Computed values

## trigonal RuK3Cl2F6 (P-3m1)
DFT-r2SCAN results
electron density of states mass: 43 m_e
effective density of conduction states at 300 K: 7.2e+21 per cm³
distance to the next conduction band of its spin: 0.00 eV
hole mass: 19 m_e
hole density of states mass: 18 m_e
effective density of valence states at 300 K: 1.9e+21 per cm³